Formula, Case, Method, Remark, Gibbs free energy of the product complex relative to the separated reactants at 25 °C [kJ/mol]
aqueous reaction SiF2NH(SiH2NH) (ring cluster model of silicon nitride) + HF2⁻ with Si–N cleavage at SiF2-NH, "plus 3 explicit H2O, etchant conc. 1 M, proceeding associatively", r2SCAN-D4/SMD//B3LYP-D4, this method missed its lab check, -159.4
breaking of the In-O bond by aqueous F⁻ in indium silicate modeled as the cluster In(OH)2(H2O)-OSi(OH)3, "pathway with the entering group first bound to the metal, at 1 M etchant with 3 more explicit waters", r2SCAN-D4/SMD//B3LYP-D4, "this method missed its lab check; includes the metal's uptake of water; the metal may hold too few waters; forms with a further bridge, which can be much lower, were left out", -34.2
aqueous Si-Ge scission with F⁻ as the etching species (SiH2(GeH3)-GeH3 cluster for SiGe), "associative path, 1 extra explicit water, 1 M etchant", DLPNO-CCSD(T)/CBS//B3LYP-D4 plus ωB97M-V/SMD solvation, "this method missed its lab check; with so few waters the separated reactants lie too high, so the etchant seems too reactive", -57.4
"SiH2(OH)-SiH3 + HF2⁻ + NH4⁺ (aqueous Si–Si cleavage, Si cluster model)", "3 more waters included explicitly, 1 mol dm⁻³ etchant with its components already associated, proceeds associatively", r2SCAN-D4/SMD//B3LYP-D4, this method missed its lab check, -100.0
Si–Si bond scission by OH⁻ in water for the silicon model cluster SiH2(SiH3)–SiH3, "plus 6 explicit H2O, etchant conc. 1 M, proceeding associatively", ωB97M-V/C-PCM//B3LYP-D4, this method missed its lab check, -69.4
the aqueous cleavage of the Si-Si bond of SiH(OSiH3)2-SiH3 (a cluster model of silicon's native oxide) by OH⁻ with N(CH3)4⁺, "3 further explicit waters, etchant at 1 mol/L, its parts already together, associative path", ωB97M-V/SMD//B3LYP-D4, this method missed its lab check, -135.7
water-induced Si–O bond scission in aqueous SiF3-OSi(OH)3 (a molecular model of SiO2), "no further explicit waters, etchant at 1 mol/L, associative path", LC-ωPBE-D3(BJ)/SMD//B3LYP-D4, this method missed its lab check, 23.6
"Si-O bond breaking by H3PO4 + H3O⁺ (aqueous, SiO_xN_y cluster model Si(NH2)(OH)2-OSiH3)", "3 more waters included explicitly, 1 mol dm⁻³ etchant with its components already associated, proceeds associatively", LC-ωPBE-D3(BJ)/SMD//B3LYP-D4, this method missed its lab check, 0.6
the aqueous cleavage of the Si-O bond of Si(OSiH3)3-OSiH3 (a cluster model of SiO2) by H2F3⁻, "3 further explicit waters, etchant at 1 mol/L, associative path", PBE0-D3(BJ)/SMD//B3LYP-D4, this method missed its lab check, 43.2
the aqueous cleavage of the Si-N bond of Si(NH2)(OH)2-NHSiH3 (a cluster model of silicon nitride) by HO2⁻ (keeping its O-O bond), "3 further explicit waters, etchant at 1 mol/L, associative path", ωB97M-V/SMD//B3LYP-D4, this method missed its lab check, -22.3
cleavage of the Ga–N bond by aqueous HF2⁻ in the GaCl2(H2O)-NHGa(OH)2(H2O) cluster model of GaN, "pathway with the entering group first bound to the metal, at 1 M etchant with 3 more explicit waters", ωB97M-V/SMD//B3LYP-D4, "this method missed its lab check; includes the metal's uptake of water; the metal may hold too few waters; forms with a further bridge, which can be much lower, were left out", -43.2
cleavage of the Si–N bond in the silicon nitride model cluster Si(NH2)2(OH)-N(SiH3)2 by aqueous HF2⁻ in the presence of NH4⁺, "3 more waters included explicitly, 1 mol dm⁻³ etchant with its components already associated, proceeds associatively", ωB97M-V/SMD//B3LYP-D4, this method missed its lab check, -58.7
indium–oxygen bond rupture by the combined action of HF and H3O⁺ in water for the In(OH)2(H2O)–OSi(OH)3 cluster representing indium silicate, "route starting with metal binding of the new group, in 1 M pre-associated etchant with 3 extra explicit solvent waters", ωB97M-V/C-PCM//B3LYP-D4, "this method missed its lab check; includes the metal's uptake of water; the metal may hold too few waters; forms with a further bridge, which can be much lower, were left out", -108.8
H3PO4-induced splitting of TaO(OH)2-OTaO(OH)2 (Ta2O5 model cluster) at its Ta–O bond under aqueous conditions, "pathway with the entering group first bound to the metal, at 1 M etchant with 6 more explicit waters", PBE0-D3(BJ)/SMD//B3LYP-D4, "this method missed its lab check; includes the metal's uptake of water; the metal may hold too few waters; forms with a further bridge, which can be much lower, were left out", -77.7
"silicon–oxygen bond rupture in a cluster model of P2O5–SiO2 glass, Si(OH)3-OPO(OH)2, on reaction with the H2F3⁻ anion in aqueous media", "plus 3 explicit H2O, etchant conc. 1 M, proceeding associatively", PBE0-D3(BJ)/SMD//B3LYP-D4, this method missed its lab check, -45.9
HF-induced splitting of Si(OH)2F-OSi(OH)3 (SiO2 model cluster) at its Si–O bond under aqueous conditions, "plus 2 explicit H2O, etchant conc. 1 M, proceeding associatively", DLPNO-CCSD(T)/CBS//B3LYP-D4 plus ωB97M-V/SMD solvation, this method missed its lab check, 13.1
Si–Si bond scission by HF2⁻ in water for the silicon model cluster Si(SiH3)F2–SiH3, "plus 6 explicit H2O, etchant conc. 1 M, proceeding associatively", ωB97M-V/C-PCM//B3LYP-D4, this method missed its lab check, -131.1
aqueous Hf-O scission with F⁻ as the etching species (Hf(OH)3-OHf(OH)3 cluster for HfO2), "pathway with the entering group first bound to the metal, at 1 M etchant with 2 more explicit waters", LC-ωPBE-D3(BJ)/SMD//B3LYP-D4, "this method missed its lab check; includes the metal's uptake of water; the metal may hold too few waters; forms with a further bridge, which can be much lower, were left out", -59.3
"aqueous reaction Si(NH2)3-NH2 + F⁻ (Si–N cleavage, SiN_x cluster model)", "plus 6 explicit H2O, etchant conc. 1 M, proceeding associatively", PBE0-D3(BJ)/SMD//B3LYP-D4, this method missed its lab check, -35.8
"aqueous etch step in which water, assisted by NH3, cleaves the Si-Si bond of the Si cluster model SiH2(OH)-SiH3", "plus 3 explicit H2O, etchant conc. 1 M, proceeding associatively", DLPNO-CCSD(T)/CBS//B3LYP-D4 plus ωB97M-V/SMD solvation, this method missed its lab check, -77.5
cleavage of the Ti–O bond by aqueous HF2⁻ in the Ti(OH)3-OTi(OH)3 cluster model of TiO2, "pathway with the entering group first bound to the metal, at 1 M etchant with 3 more explicit waters", LC-ωPBE-D3(BJ)/SMD//B3LYP-D4, "this method missed its lab check; includes the metal's uptake of water; the metal may hold too few waters; forms with a further bridge, which can be much lower, were left out", -15.8
aqueous cleavage of the Si-Sb bond of SiF3-SbH2 (a cluster model of antimony-doped silicon) by water, "+3 explicit H2O, pure H2O, associative", PBE0-D3(BJ)/SMD//B3LYP-D4, this method missed its lab check, -50.9
Si–Si bond breaking by F⁻ attack on Si(OH)3-SiF3 in water (cluster model for Si), "plus 3 explicit H2O, etchant conc. 1 M, proceeding associatively", LC-ωPBE-D3(BJ)/SMD//B3LYP-D4, this method missed its lab check, -72.6
HF-induced splitting of In(OH)2(H2O)-AsH2 (InAs model cluster) at its In–As bond under aqueous conditions, "1 supplementary explicit water, [etchant] 1 mol/L, the new group coordinating to the metal as the first step", PBE0-D3(BJ)/SMD//B3LYP-D4, this method missed its lab check; includes the metal's uptake of water; the metal may hold too few waters, 37.2
aqueous cleavage of the Si-Si bond of SiH3-SiH3 (a cluster model of silicon) by F⁻, "plus 4 explicit H2O, etchant conc. 1 M, proceeding associatively", r2SCAN-D4/SMD//B3LYP-D4, this method missed its lab check, -29.9
"aqueous Si(OH)3-OSiH3 + H3PO4 + H3O⁺ reaction (Si–O cleavage, SiO2 cluster model)", "3 more waters included explicitly, 1 mol dm⁻³ etchant with its components already associated, proceeds associatively", PBE0-D3(BJ)/SMD//B3LYP-D4, this method missed its lab check, 31.0
cleavage of the Zr–O bond by aqueous HF2⁻ in the Zr(OH)3-OZr(OH)3 cluster model of ZrO2, "pathway with the entering group first bound to the metal, at 1 M etchant with 4 more explicit waters", r2SCAN-D4/SMD//B3LYP-D4, "this method missed its lab check; includes the metal's uptake of water; the metal may hold too few waters; forms with a further bridge, which can be much lower, were left out", -134.4
"Sn–O bond breaking in Sn(OH)3–OIn(OH)2(H2O) by HF2⁻ (aq), a cluster model of oxides of In, Ga, Zn or Sn such as IGZO or ITO", "pathway with the entering group first bound to the metal, at 1 M etchant with 3 more explicit waters", LC-ωPBE-D3(BJ)/SMD//B3LYP-D4, "this method missed its lab check; includes the metal's uptake of water; the metal may hold too few waters; forms with a further bridge, which can be much lower, were left out", -111.0
"the aqueous cleavage of the Si-C bond of SiF3-CH2NH2 (a cluster model of a low-k film, as made or after a plasma) by HF", "3 further explicit waters, etchant at 1 mol/L, associative path", PBE0-D3(BJ)/SMD//B3LYP-D4, this method missed its lab check, -166.8
the aqueous cleavage of the Si-O bond of Si(OH)F2-OH by HF with H3O⁺, "3 further explicit waters, etchant at 1 mol/L, its parts already together, associative path", DLPNO-CCSD(T)/CBS//B3LYP-D4 plus ωB97M-V/SMD solvation, this method missed its lab check, 3.7